Compound, Symmetry, Functional, Remark, Result
ZrCu2SeS2, "C2/m, No. 12", DFT (r2SCAN), -, ⟨q_Bader⟩(Cu) 0.43 e; ⟨q_Bader⟩(Zr) 2.02 e; ⟨q_Bader⟩(Se) -0.98 e; ⟨q_Bader⟩(S) -0.95 e
TlKSeO4, "Cmcm, No. 63", hybrid DFT (HSE06), -, calculated Eg 5.03 eV
Mg3Pd2Ga3, Cmcm, DFT (r2SCAN), -, D(EF) 0.32 per eV per atom
MgPd3Zn2 intermetallic, "P4/mmm, No. 123", DFT (r2SCAN), -, calculated Eg 0.00 eV
Mo2Mn3Si (molybdenum manganese silicide), "R-3m, No. 166", DFT (r2SCAN), "metallic, and in good metals electrons carry most of the heat", ratio of bulk modulus to shear modulus 1.36; speed of longitudinal sound waves 6.47 km/s; shear wave velocity 3.95 km/s; vm 4.36 km/s; Debye temperature 550 K; κ_min 1.4 W m-1 K-1
Nb2NiRh2 intermetallic, "C2/m, No. 12", DFT (r2SCAN), -, real part of the dielectric function at 633 nm -0.25; imaginary part of the relative permittivity at 633 nm 31
CaLaPdPt, Amm2, DFT (r2SCAN), -, bare intraband plasma frequency ħω_p 4.01 eV; minimum unscreened plasma energy over polarizations 3.53 eV; lowest plasmon energy 6.93 eV; solar absorptance of an opaque sample 49 %; light transmittance τv of a 10 nm layer 32 %; width of the energy range where the principal components of Re ε differ in sign 0.00 eV
Au2Zn8Sn intermetallic, "C2/m, No. 12", DFT (r2SCAN), -, L* value 95; CIE a* 0.00; yellowness (b*) 1; chroma (C*ab) 1
CsKGa2Cl8, R-3, r2SCAN+rVV10 shifted to the HSE06 gap, -, direct optical absorption onset E_onset at 1 μm⁻¹ 6.27 eV; calculated E_onset − Eg 0.04 eV; direct optical absorption onset E_onset at 10 μm⁻¹ 6.67 eV; α_direct at λ = 589 nm 0.00 per μm; ideal solar cell efficiency for a 0.5 μm thick absorber with direct absorption only 0.0 %
C10H10AgBF4N4S, "P21212, No. 18", DFT (r2SCAN), -, r2SCAN Eg w/o SOC 2.91 eV
VBr2Cl, "Cmcm, No. 63", r2SCAN+U+rVV10, -, conduction-band effective mass 7.70 m₀
LaIr2Zn4, P42/mnm, DFT (r2SCAN), -, average Bader volume per La atom 20.2 Å^3; average Bader volume per Ir atom 23.4 Å^3; average Bader volume per Zn atom 13.3 Å^3